Task: estimate the one-shot HSE06 on r2SCAN+rVV10 orbitals and geometries result for a slab model of the orthorhombic Pca21 HfO2 (011) surface (free-standing, 8 cation layers) (polar axis c, with 2 × (OH⁻ added on the positive face and H⁺ added on the negative face) per 37 Å² cell) (remark: not checked against measurements).
Answer: energy of the crystal that it was cut from relative to the bulk monoclinic (P21/c) phase 71.9 meV per cation

Task: estimate the r2SCAN+rVV10 result for a slab model of the orthorhombic Pca21 ZrO2 (011) surface (free-standing, 8 cation layers) (polar axis c, with 3 NH3 taken up on each face per 38 Å² cell) (remark: not checked against measurements).
Answer: energy of the crystal that it was cut from relative to the bulk monoclinic (P21/c) phase 34.8 meV per cation